Calculated properties

Calculations on WF6/monolayer MoS2, freestanding (0.72 intact molecules per nm²) with r²SCAN+rVV10 (remark: not checked against measurements) yield an adsorption energy (negative if bound) of -0.29 eV.

With RPBE//rev-vdW-DF2, we obtain for H2 adsorbed on Si/Ti-terminated C54-TiSi2(131) (axes a < b < c) (remark: the same calculation in rev-vdW-DF2 missed its lab check) an adsorption energy (negative if bound) of -0.17 eV.

Calculations on atomic iodine adsorbed on cobalt (0001) with rev-vdW-DF2 (remark: this method missed its lab check) yield an adsorption energy (negative if bound) of -3.25 eV and a formation energy (against HI(g) and H2(g)) of -2.13 eV.

With RPBE-D3//r²SCAN+rVV10, we obtain for B2H6 on (2×1) Si0.5Ge0.5(100) with the dimer dangling bonds saturated by chlorine, one Cl per dimer atom (0.82 intact molecules per nm²) (remark: not checked against measurements; one random arrangement of the alloy) an adsorption energy (negative if bound) of -0.17 eV.

Calculations on dicobalt hexacarbonyl tert-butylacetylene adsorbed on bare Mo(110) (0.65 intact molecules per nm²) with rev-vdW-DF2 (remark: the same calculation in r2SCAN+rVV10 missed its lab check; partly dissociated, with a bond stretched by over 18%) yield an adsorption energy (negative if bound) of -8.51 eV.

Calculations on imidazole adsorbed on amorphous Si3N4 with 4.3 NH2 and 4.3 NH per nm² (0.86 intact molecules per nm²) with ωB97M-V//r²SCAN+rVV10 (remark: not checked against measurements; one small patch, and a learned potential made the glass; the surface is metastable, as it has a lower form) yield an adsorption energy (negative if bound) of -0.95 eV.

Calculations on clean amorphous InGaZnO4 with adsorbed SiH2Cl2 (0.86 intact molecules per nm²) with HSE06-D3//r²SCAN+rVV10 (remark: not checked against measurements; one small patch, and a learned potential made the glass; at best metastable, as a reacted form is lower in r2SCAN+rVV10) yield an adsorption energy (negative if bound) of -1.01 eV.

Calculations on Pt(MeCp)Me3 adsorbed on amorphous Al2O3 with 7.2 OH per nm² (0.90 intact molecules per nm²) with r²SCAN+rVV10 (remark: not checked against measurements; one small patch, and a learned potential made the glass; the surface is metastable, as it has a lower form) yield an adsorption energy (negative if bound) of -0.95 eV.

With RPBE-D3//r²SCAN+rVV10, we obtain for amorphous HfO2 bearing 6.7 OH per nm², with adsorbed C2H6 (0.84 intact molecules per nm²) (remark: not checked against measurements; one small patch, and a learned potential made the glass) an adsorption energy (negative if bound) of -0.53 eV.

Calculations on atomic H adsorbed on α-cristobalite SiO2(101) with 4.9 NH2 per nm² (0.61/nm² coverage) with r²SCAN+rVV10 (remark: not checked against measurements; the surface is metastable, as it has a lower form) yield an adsorption energy (negative if bound) of -0.15 eV and an adsorption energy (against half a free H2 molecule) of 2.19 eV.

With rev-vdW-DF2, we obtain for Hf(MeCp)2Me(OMe) adsorbed on bare Ru(0001) (0.63 intact molecules per nm²) (remark: the same calculation in r2SCAN+rVV10 missed its lab check; partly dissociated, with a bond stretched by over 18%; at best metastable, as a reacted form is lower in r2SCAN+rVV10) an adsorption energy (negative if bound) of -1.93 eV.

Calculations on XeF2 adsorbed on fluorinated wurtzite ZnO(10-10), with 11.9 F per nm² (coverage 0.75 per nm², intact) with RPBE-D3//r²SCAN+rVV10 (remark: not checked against measurements; the surface is metastable, as it has a lower form; at best metastable, as a reacted form is lower in r2SCAN+rVV10) yield an adsorption energy (negative if bound) of -0.37 eV.